First-principles data

rhombohedral GaCuPdBa in R3m by SCAN+rVV10 -> density of states within about 0.2 eV of the Fermi level 0.571 states/eV per atom, mean Fermi velocity 5.501 10⁵ m/s
tetragonal GaZn$_{2}$Rh$_{4}$Ti in P4/mmm by r2SCAN -> density of states within about 0.2 eV of the Fermi level 0.202 states/eV per atom
orthorhombic Ni$_{4}$Sc$_{2}$BCSi$_{2}$ in Amm2 by AM05 -> density of states within about 0.2 eV of the Fermi level 0.679 states/eV per atom
tetragonal SnAuNiPd in I$\bar{4}$m2 by rev-vdW-DF2 -> density of states within about 0.2 eV of the Fermi level 0.559 states/eV per atom, mean Fermi velocity 6.303 10⁵ m/s
tetragonal CuLa$_{2}$CaBa in P4/mmm by HSE06 -> density of states within about 0.2 eV of the Fermi level 1.128 states/eV per atom
CaAgYZn in P4mm by LDA (VWN) (remark: doubtful) -> density of states within about 0.2 eV of the Fermi level 0.617 states/eV per atom
orthorhombic ZrSiC$_{2}$ in Pmn2$_{1}$ by mBEEF -> density of states within about 0.2 eV of the Fermi level 0.164 states/eV per atom
tetragonal CoLaP in I4$_{1}$md, ε$_{biax}$ = +0.8% in the (001) plane by BEEF-vdW -> density of states within about 0.2 eV of the Fermi level 1.031 states/eV per atom, energy relative to the unstrained cell 1.312 meV/atom, mean in-plane stress, positive in tension 1.349 GPa
tetragonal Co$_{2}$YSiP in I4mm by HISS -> density of states within about 0.2 eV of the Fermi level 0.262 states/eV per atom, spin polarisation near the Fermi level 3.48 %, largest spin moment on one atom 0.950 μB
W2GeSi3 in Cm by TM -> density of states within about 0.2 eV of the Fermi level 0.098 states/eV per atom
LaY2In3 in P4/mmm by WC -> density of states within about 0.2 eV of the Fermi level 0.544 states/eV per atom
hexagonal GaPtBa in P6$_{3}$/mmc by PBEsol (remark: doubtful) -> density of states within about 0.2 eV of the Fermi level 0.652 states/eV per atom